α-quartz O2Si, defect pair of a fluorine interstitial and a hydrogen interstitial (F(i)–H(i)), charge +1, spin 1/2, about C1 symmetry, nucleus: Si with 4 O at 1.60 to 1.81 Å and 1 F at 1.63 Å, 1.81 Å from the atom with the most spin
functional: HSE06 hybrid DFT
remark: HSE06, which gave the structure, may spread the hole too far; the isotropic part lacks core polarization
smallest-magnitude principal value of the ²⁹Si hyperfine tensor: 19.5 MHz
²⁹Si principal hyperfine coupling constant (intermediate in magnitude): 22.4 MHz
largest-magnitude principal value of the ²⁹Si hyperfine tensor: 22.6 MHz

Si, defect pair of antimony on a lattice site and a carbon interstitial (Sb(Si)–C(i)), charge +2, spin 1/2, about Cs symmetry, nucleus: Si with 1 C at 1.82 Å, 2 Si at 2.33 Å and 1 Sb at 2.68 Å, 1.82 Å from the atom with the most spin
functional: HSE06 hybrid DFT
remark: the isotropic part lacks core polarization
smallest-magnitude principal value of the ²⁹Si hyperfine tensor: 37.6 MHz
²⁹Si principal hyperfine coupling constant (intermediate in magnitude): 38.7 MHz
largest-magnitude principal value of the ²⁹Si hyperfine tensor: 39.3 MHz